DFT results

We ran v2-sregTM on RaSr2PdO5 [Immm] and found that its density of states within about 0.2 eV of the Fermi energy is 0.247 states/eV per atom. When Sn3S4Te2 [P3m1] (under biaxial strain of +2% in the (0001) plane, other dimensions fixed) is calculated with r²SCAN+D3(BJ), the density of states within about 0.2 eV of the Fermi energy is 0.192 states/eV per atom, the strain energy per atom is 7.597 meV per atom and the mean in-plane normal stress in the tension-positive convention is 2.335 GPa. We ran mBEEF on ZrRh6Al [P4/mmm] (+2% biaxial strain in the (001) plane) and found that its density of states within about 0.2 eV of the Fermi energy is 0.714 states/eV per atom. We ran DFT-LDA on L12 VCo3 (biaxial ε_∥ = +2.4%, (001) plane) and found that its density of states within about 0.2 eV of the Fermi energy is 0.933 states/eV per atom, its Fermi velocity averaged over the Fermi surface is 2.677 10⁵ m/s, its strain energy per atom is 16.19 meV per atom and its mean in-plane normal stress in the tension-positive convention is 10.23 GPa. When AgScInAl [Pmmm] (uniaxially strained by +0.75% along [010]) is calculated with r²SCAN, the density of states within about 0.2 eV of the Fermi energy is 0.493 states/eV per atom, the Fermi velocity averaged over the Fermi surface is 6.516 10⁵ m/s, the strain energy per atom is 0.328 meV per atom and the uniaxial normal stress (compression negative) is 0.818 GPa. When TiPt2Al4 [R-3m] is calculated with r²SCAN, the density of states within about 0.2 eV of the Fermi energy is 0.509 states/eV per atom, the DOS spin polarization near E_F is 63.43 % and the largest local magnetic moment (spin contribution) is 0.727 μ_B. When CdAl2B6 [P6/mmm] is calculated with r²SCAN, the density of states within about 0.2 eV of the Fermi energy is 0.092 states/eV per atom. When FeRhPdMn [I-4m2] (at 9 GPa) is calculated with GGA-PBEsol, the density of states within about 0.2 eV of the Fermi energy is 0.778 states/eV per atom, the Fermi velocity averaged over the Fermi surface is 3.002 10⁵ m/s and the largest local magnetic moment (spin contribution) is 3.100 μ_B.